DFT results

HSE06 on r2SCAN+rVV10 geometries predicts that a substrate-free HfO₂ film 8 cation layers thick, cut parallel to the (001) plane of the monoclinic P21/c crystal (bare surfaces) (remark: not checked against measurements; the k-mesh can miss a band edge) has an average bulk-based EA of the two surfaces of 2.81 eV.

r2SCAN+rVV10 predicts that an isolated TiO₂(101) slab of 4 cation layers cleaved from bulk anatase (I41/amd) (2×1 lateral supercell (A = 39 Å²), top and bottom surfaces each carrying 5 H₂O) (remark: not checked against measurements; some molecules are loosely bound and turn easily; sensitive to the arrangement of H; the k-mesh can miss a band edge) has an average bulk-based EA of the two surfaces of 4.40 eV.

one-shot HSE06 on r2SCAN+rVV10 orbitals and geometries gives a slab model of the orthorhombic Pca21 ZrO₂ (111) surface (free-standing, 8 cation layers) (c as the polar axis, unpassivated) (remark: not checked against measurements; the k-mesh can miss a band edge) an Eea relative to the bulk conduction-band edge (positively polarised face) of 1.28 eV and a bulk-based EA of the negatively polarized surface of 3.84 eV.

r2SCAN+rVV10 predicts that a free-standing (101) film of 12 cation layers cut from polar orthorhombic (Pca21) Hf0.5Zr0.5O2 (polar axis c, Hf and Zr in alternate planes, with 3 H2O taken up on each face and 1 × (H⁺ taken off on the positive face and H⁺ added on the negative face) per 37 Å² cell) (remark: not checked against measurements; some molecules are loosely bound and turn easily; sensitive to the arrangement of H; the k-mesh can miss a band edge) has an Eea relative to the bulk conduction-band edge (positively polarised face) of 1.12 eV and a bulk-based EA of the negatively polarized surface of 1.29 eV.